DFT results

| formula | symmetry | case | functional | remark | result |
|---|---|---|---|---|---|
| alpha-ruthenium tetraphosphide (010) | P21/c | 4.7 Å slab | LDA | - | ionization potential 5.42 eV |
| ThBrCl | P21/m | - | rVV10 | - | volume 28.6 Å³/atom |
| Y3SeS2 | P-3m1 | substitutional hafnium on the yttrium site (next to 6 S), substituted fraction x = 1/12 | r²SCAN | - | density of states within about 0.4 eV of the Fermi level 0.478 states/eV per atom |
| LaRhPF | P4/nmm | - | PBEsol+DMFT | - | largest lasting moment of a d shell in the paramagnet 0.090 μB; largest instantaneous moment of a d shell 1.216 μB; mass enhancement of the quasiparticles 1.103 |
| intermetallic Pt6Ni2Al | C2/m | - | PET-OMat-S (machine-learned potential) | - | lowest optical phonon at the zone centre (negative if imaginary) 63.67 cm⁻¹ |
| intermetallic Y2CuGa (110) | Fm-3m | 9.9 Å slab | r²SCAN+SOC | doubtful | density of states within about 0.2 eV of the Fermi level 0.672 states/eV per atom |
| zirconium cobalt germanide ZrCoGe | Pnma | (010) face, 5.8 Å slab | HSE06 | doubtful: it includes the strain energy of another functional's geometry | surface energy 2.25 J/m2 |
| intermetallic Ti2Pd2GaBi | I-42d | - | TASK | - | hole mass (harmonic mean over directions) 0.825 m_e |
| ordered In1.5Al0.5NAs | Cm | - | r²SCAN | - | shortest distance between two atoms 2.025 Å |
| LaYAsSb | R3m | neutral Sb vacancy, 28-atom cell, from the pure elements | r²SCAN | - | formation energy 3.21 eV |
| MgZn3O4 | P21/m | (010) surface, 6.0 Å film | HSE06 | - | ionization potential 5.84 eV |
| Y8CN3 | R-3m | neutral yttrium self-interstitial, 48-atom simulation cell | LDA | - | density of states within about 0.4 eV of the Fermi level 0.764 states/eV per atom |
| intermetallic La3Pt2NiIn3 | P-62m | - | r²SCAN | - | lattice constant a 7.687 Å; lattice constant c 4.124 Å; density 9.520 g/cm³; mean distance to the nearest neighbour 2.920 Å; shortest distance between two atoms 2.738 Å |
| intermetallic AgCu2 (11-20) | P-3m1 | 5.4 Å slab | HSE06 | doubtful: it includes the strain energy of another functional's geometry | surface energy 1.13 J/m2 |
| Pb7STe6 | C2/m | Sn substituting for Pb (site 4 of 4), 1 in 21 | LAK | doubtful: it includes the strain energy of another functional's geometry | substitution energy 0.72 eV |
| Mg2OS | Pmmn | As substituting for S, 1 in 8 | LDA | doubtful: it includes the strain energy of another functional's geometry | substitution energy 3.38 eV |